Computed values

H interstitial in amorphous In-Y-O (In:Y = 5:1) (mean over sites) was studied in HSE06 (relaxed in HSE06) (remark: a learned potential made the glass; not checked against measurements; leaves out levels buried in the valence band, so may be too shallow; some of its traps are shallow in r2SCAN, and may ionise in a larger cell), where its KS defect level (filled) relative to CBM, q = -1, hydroxyl configuration beside two trapped electrons equals -0.85 eV.

an O vacancy in amorphous In2O3 (in cells of 150 atoms) (mean over sites) was studied in HISS (remark: a learned potential made the glass; leaves out levels buried in the valence band, so may be too shallow; some of its traps are shallow in r2SCAN, and may ionise in a larger cell), where its occupied KS defect level relative to the CBM, charge state 0 equals -1.06 eV.

Within HSE06 (relaxed in HSE06), interstitial H in amorphous In-Ga-Sn-O with an In:Ga:Sn atomic ratio of 1:1:1 (mean over sites) (remark: a learned potential made the glass; not checked against measurements; leaves out levels buried in the valence band, so may be too shallow; some of its traps are shallow in r2SCAN, and may ionise in a larger cell) is found to have a KS defect level (filled) relative to CBM, q = -1, hydroxyl configuration beside two trapped electrons of -1.04 eV.

Within HSE, a V_O filled by one H in amorphous In-La-O, In:La = 5:1 (mean over sites) (remark: a learned potential made the glass; not checked against measurements; leaves out levels buried in the valence band, so may be too shallow; some of its traps are shallow in r2SCAN, and may ionise in a larger cell) is found to have an occupied KS defect level relative to the CBM, charge state -1 of -0.90 eV.

a V_O filled by one H in amorphous In-Al-O, In:Al = 2:1 (mean over sites) was studied in HSE (remark: a learned potential made the glass; not checked against measurements; leaves out levels buried in the valence band, so may be too shallow; some of its traps are shallow in r2SCAN, and may ionise in a larger cell), where its occupied KS defect level relative to the CBM, charge state -1 equals -0.96 eV.